crystal, case, method, remark, energy relative to AbA BaB stacking [meV per unit cell], interlayer spacing between the facing atomic planes [Å], electrostatic potential step (vacuum above minus below) [mV]
bilayer of MoSSe (S-Mo-Se from the bottom) midway between AbA BaB and AbA CbC stacking, "sites lettered from the bottom, anions in capitals", r²SCAN+rVV10, not checked against measurements, 20.86, 3.310, 1393.7